compound	space group	system	method	remark	result
TiAuCuIn intermetallic	No. 216	-	r2SCAN	-	ΔH_f -0.23 eV atom⁻¹
Cs2MoOBr5	I4mm	N substituting for O, 1 in 4	HSE06	-	energy of substitution 3.41 eV
Sr6Pt2Au intermetallic	No. 162	(10-11) surface plane, 9.5 Å thick film	PBEsol	-	DOS near E_F (about ±0.2 eV) 0.595 states/eV per atom
Hf3 S5 Se5 Zr2	No. 8	-	rev-vdW-DF2	-	ΔH_f -1.54 eV atom⁻¹
MgSc2Co intermetallic	No. 123	-	r²SCAN+rVV10	-	largest local magnetic moment (spin contribution) 1.435 μ_B
AgCu3Al6 intermetallic	No. 156	Hg-on-Al substitution (Hg_Al) (site 2 of 6), site fraction 1/18	HSE06	-	energy of substitution 0.21 eV
Ca6TiO8	Fm-3m	N substituting for O (5-fold site), 12.5% N	LDA	doubtful: differences from other cells or methods may come from unequal k-meshes, smearings or other settings	largest local magnetic moment (spin contribution) 0.274 μ_B
ordered Sr0.375Ca0.625	No. 166	neutral Sr vacancy (V_Sr) (next to 12 Sr), Ca-rich environment, 32 atoms per supercell	r²SCAN+D3(BJ)	-	defect formation energy 1.13 eV